Simulation summary

ωB97M-V/SMD//B3LYP-D4 predicts that the aqueous cleavage of the Si-O bond of Si(OSi(OH)3)F2-OSi(OH)3 (a cluster model of SiO2) by F⁻ (3 further explicit waters, etchant at 1 mol/L, associative path) (remark: this method missed its lab check) has a gas-phase electronic contribution to the activation free energy at 25 °C of 124.1 kJ mol⁻¹, a continuum solvation contribution to the Gibbs energy of activation at 25 °C of -70.1 kJ mol⁻¹, a zero-point correction to the Gibbs free energy barrier at 25 °C of -10.5 kJ mol⁻¹, a thermal enthalpy contribution to the Gibbs free energy of activation at 25 °C of -4.0 kJ mol⁻¹ and a −TΔS‡ at 25 °C of 8.7 kJ mol⁻¹.

ωB97M-V/SMD//B3LYP-D4 gives HF-mediated Si–O bond scission in the SiO2 model cluster Si(OH)3-OSiH3 in water (no further explicit waters, etchant at 1 mol/L, associative path) (remark: this method missed its lab check) a gas-phase electronic contribution to the activation free energy at 25 °C of 54.9 kJ mol⁻¹, a continuum solvation contribution to the Gibbs energy of activation at 25 °C of -4.0 kJ mol⁻¹, a zero-point correction to the Gibbs free energy barrier at 25 °C of 11.0 kJ mol⁻¹, a thermal enthalpy contribution to the Gibbs free energy of activation at 25 °C of -4.9 kJ mol⁻¹ and a −TΔS‡ at 25 °C of 38.9 kJ mol⁻¹.

ωB97M-V/SMD//B3LYP-D4 gives Si–O bond cleavage by H3PO4 in the low-k organosilicate cluster model Si(CH3)2F-OSiH3 in aqueous solution (3 further explicit waters, etchant at 1 mol/L, associative path) (remark: this method missed its lab check) a gas-phase electronic contribution to the activation free energy at 25 °C of -6.5 kJ mol⁻¹, a continuum solvation contribution to the Gibbs energy of activation at 25 °C of 32.9 kJ mol⁻¹, a zero-point correction to the Gibbs free energy barrier at 25 °C of 2.0 kJ mol⁻¹, a thermal enthalpy contribution to the Gibbs free energy of activation at 25 °C of -5.1 kJ mol⁻¹ and a −TΔS‡ at 25 °C of 66.5 kJ mol⁻¹.

ωB97M-V/SMD//B3LYP-D4 gives the attack of HF2⁻ on Si(CH2SiH3)F2-CH2SiH3 (a cluster representing SiC or SiCO) with Si–C cleavage in water (3 further explicit waters, etchant at 1 mol/L, associative path) (remark: this method missed its lab check) a gas-phase electronic contribution to the activation free energy at 25 °C of 18.6 kJ mol⁻¹, a continuum solvation contribution to the Gibbs energy of activation at 25 °C of 61.7 kJ mol⁻¹, a zero-point correction to the Gibbs free energy barrier at 25 °C of 2.5 kJ mol⁻¹, a thermal enthalpy contribution to the Gibbs free energy of activation at 25 °C of 1.2 kJ mol⁻¹ and a −TΔS‡ at 25 °C of 53.3 kJ mol⁻¹.

ωB97M-V/SMD//B3LYP-D4 predicts that Si–O bond cleavage in Si(OSiH3)F2-OSiH3 (SiO2 cluster model) by HF2⁻ and NH4⁺ in aqueous solution (3 further explicit waters, etchant at 1 mol/L, its parts already together, associative path) (remark: this method missed its lab check) has a gas-phase electronic contribution to the activation free energy at 25 °C of 6.1 kJ mol⁻¹, a continuum solvation contribution to the Gibbs energy of activation at 25 °C of -50.5 kJ mol⁻¹, a zero-point correction to the Gibbs free energy barrier at 25 °C of 9.0 kJ mol⁻¹, a thermal enthalpy contribution to the Gibbs free energy of activation at 25 °C of -4.5 kJ mol⁻¹ and a −TΔS‡ at 25 °C of 67.6 kJ mol⁻¹.

ωB97M-V/SMD//B3LYP-D4 predicts that the aqueous cleavage of the Si-N bond of Si(NH2)3-NHSiH3 (a cluster model of silicon nitride) by HF (3 further explicit waters, etchant at 1 mol/L, associative path) (remark: this method missed its lab check; probably overstates the barrier, as another protonated group would leave first; ωB97M-V's Si-N barriers are far below those from measured etch rates) has a gas-phase electronic contribution to the activation free energy at 25 °C of 73.3 kJ mol⁻¹, a continuum solvation contribution to the Gibbs energy of activation at 25 °C of -5.6 kJ mol⁻¹, a zero-point correction to the Gibbs free energy barrier at 25 °C of -10.1 kJ mol⁻¹, a thermal enthalpy contribution to the Gibbs free energy of activation at 25 °C of -3.1 kJ mol⁻¹ and a −TΔS‡ at 25 °C of 7.0 kJ mol⁻¹.

ωB97M-V/SMD//B3LYP-D4 predicts that the aqueous oxidation of the Si-H bond of Si(OSiH3)3-H (a cluster model of silicon's native oxide) by peracetic acid (3 further explicit waters, etchant at 1 mol/L, multistep oxidation) (remark: this method missed its lab check) has a gas-phase electronic contribution to the activation free energy at 25 °C of 51.0 kJ mol⁻¹, a continuum solvation contribution to the Gibbs energy of activation at 25 °C of -11.7 kJ mol⁻¹, a zero-point correction to the Gibbs free energy barrier at 25 °C of 6.1 kJ mol⁻¹, a thermal enthalpy contribution to the Gibbs free energy of activation at 25 °C of -5.2 kJ mol⁻¹ and a −TΔS‡ at 25 °C of 71.2 kJ mol⁻¹.

ωB97M-V/SMD//B3LYP-D4 gives the aqueous Si(OH)3-C(SiH3)3 + F⁻ reaction (Si-C cleavage, SiC or SiCO cluster model) (3 further explicit waters, etchant at 1 mol/L, associative path) (remark: this method missed its lab check) a gas-phase electronic contribution to the activation free energy at 25 °C of -92.1 kJ mol⁻¹, a continuum solvation contribution to the Gibbs energy of activation at 25 °C of 105.3 kJ mol⁻¹, a zero-point correction to the Gibbs free energy barrier at 25 °C of 8.5 kJ mol⁻¹, a thermal enthalpy contribution to the Gibbs free energy of activation at 25 °C of -1.9 kJ mol⁻¹ and a −TΔS‡ at 25 °C of 57.2 kJ mol⁻¹.

ωB97M-V/SMD//B3LYP-D4 gives Si-H oxidation in Si(GeH3)2(SiH3)-H (SiGe model cluster) by CH3COOOH(aq) (3 further explicit waters, etchant at 1 mol/L, one-step oxidation) (remark: this method missed its lab check; B3LYP-D4 and ωB97M-V disagree, so the saddle may be misplaced; probably too high, as this functional overestimates saddles with a long O-O bond) a gas-phase electronic contribution to the activation free energy at 25 °C of 111.9 kJ mol⁻¹, a continuum solvation contribution to the Gibbs energy of activation at 25 °C of -20.4 kJ mol⁻¹, a zero-point correction to the Gibbs free energy barrier at 25 °C of -3.9 kJ mol⁻¹, a thermal enthalpy contribution to the Gibbs free energy of activation at 25 °C of 2.3 kJ mol⁻¹ and a −TΔS‡ at 25 °C of 50.0 kJ mol⁻¹.

ωB97M-V/SMD//B3LYP-D4 predicts that the aqueous cleavage of the Si-O bond of Si(OSiH3)(CH3)2-OSiH3 (a cluster model of a low-k organosilicate) by F⁻ (3 further explicit waters, etchant at 1 mol/L, direct path with no adduct) (remark: this method missed its lab check; a lower path may exist) has a gas-phase electronic contribution to the activation free energy at 25 °C of 29.3 kJ mol⁻¹, a continuum solvation contribution to the Gibbs energy of activation at 25 °C of 20.7 kJ mol⁻¹, a zero-point correction to the Gibbs free energy barrier at 25 °C of 6.9 kJ mol⁻¹, a thermal enthalpy contribution to the Gibbs free energy of activation at 25 °C of 0.9 kJ mol⁻¹ and a −TΔS‡ at 25 °C of 55.8 kJ mol⁻¹.

ωB97M-V/SMD//B3LYP-D4 gives the aqueous cleavage of the Ga-P bond of Ga(OH)2(H2O)-PH2 (a cluster model of GaP) by HF (3 further explicit waters, etchant at 1 mol/L, a path on which the metal first binds the new group) (remark: this method missed its lab check; the metal has fewer neighbors than in many solids, so may react far more easily than its film; the metal may hold too few waters; ωB97M-V's barriers on metals are below measured ones) a gas-phase electronic contribution to the activation free energy at 25 °C of 97.2 kJ mol⁻¹, a continuum solvation contribution to the Gibbs energy of activation at 25 °C of -18.0 kJ mol⁻¹, a zero-point correction to the Gibbs free energy barrier at 25 °C of -9.9 kJ mol⁻¹, a thermal enthalpy contribution to the Gibbs free energy of activation at 25 °C of -3.8 kJ mol⁻¹ and a −TΔS‡ at 25 °C of 10.2 kJ mol⁻¹.

ωB97M-V/SMD//B3LYP-D4 predicts that peracetic acid oxidation of the Ge-H bond of Ge(OH)3-H in water (3 further explicit waters, etchant at 1 mol/L, multistep oxidation) (remark: this method missed its lab check; B3LYP-D4 and ωB97M-V disagree, so the saddle may be misplaced; probably too high, as this functional overestimates saddles with a long O-O bond; ωB97M-V's barriers for Ge and SiGe are far above those from measured etch rates) has a gas-phase electronic contribution to the activation free energy at 25 °C of 64.6 kJ mol⁻¹, a continuum solvation contribution to the Gibbs energy of activation at 25 °C of 11.0 kJ mol⁻¹, a zero-point correction to the Gibbs free energy barrier at 25 °C of 3.7 kJ mol⁻¹, a thermal enthalpy contribution to the Gibbs free energy of activation at 25 °C of -4.1 kJ mol⁻¹ and a −TΔS‡ at 25 °C of 60.2 kJ mol⁻¹.